First-principles data

Crystal	Space group	Functional	Density of states at the Fermi level [per eV per atom]
NiPtZn2	I4/mmm	r2SCAN meta-GGA	0.28
LaNi2Pt	R-3m, #166	r2SCAN meta-GGA	0.86
ScRhAs	P-62m, #189	r2SCAN meta-GGA	0.66
ZrNbAl2	Pnma	r2SCAN meta-GGA	0.45
Au14GeSb	Amm2, #38	r2SCAN meta-GGA	0.25
MnPd6Cu	P4/mmm	r2SCAN meta-GGA	0.93
Ca2IrPd3As4	P-4m2, #115	r2SCAN meta-GGA	0.46
Hf2Ag3	P4/nmm, #129	r2SCAN meta-GGA	0.25
Zr6AlSb2	P-62m	r2SCAN meta-GGA	0.30
SrMgAg2	P6_3/mmc, #194	r2SCAN meta-GGA	0.45
Cr2SiB2	Cmmm, #65	r2SCAN meta-GGA	0.29
Sc8IrSn2	C2/m, #12	r2SCAN meta-GGA	0.71
AcMg2Au	Cmcm	r2SCAN meta-GGA	0.60
MoCrB3	Cmcm, #63	r2SCAN meta-GGA	0.34
ScCo2Ga3	P6/mmm	r2SCAN meta-GGA	0.65
Y2Ni4Al5	Fmmm, #69	r2SCAN meta-GGA	0.39
Ti2VFe	P4/mmm, #123	r2SCAN meta-GGA	0.74
Au5In3	Cmcm	r2SCAN meta-GGA	0.27
Y2ZrP3	I4/mmm, #139	r2SCAN meta-GGA	0.25
Co6Ni5Rh	Cmmm, #65	r2SCAN meta-GGA	0.80
Zr3Fe5Co3Al	R3m, #160	r2SCAN meta-GGA	0.68
Ba2AuIn3Al4	P-4m2, #115	r2SCAN meta-GGA	0.34
Sc5Ir4Pd	P4/mmm	r2SCAN meta-GGA	0.27
KCo2In9	P6/mmm, #191	r2SCAN meta-GGA	0.23
ScHf2NiIr2Al3	Amm2, #38	r2SCAN meta-GGA	0.49
ZrPd6Al5	Cmmm, #65	r2SCAN meta-GGA	0.35
ErCo2Si2	I4/mmm, #139	r2SCAN meta-GGA	0.41
Hf6CoZn2	P-62m, #189	r2SCAN meta-GGA	1.08
Rb3NpSn2Te6	C2/m, #12	r2SCAN+rVV10	0.34
TaPd5Zn	P4/mmm, #123	r2SCAN meta-GGA	0.19
Sc3HfPd4	R-3m, #166	r2SCAN meta-GGA	0.63
Fe4Ir	I4/m, #87	r2SCAN meta-GGA	0.43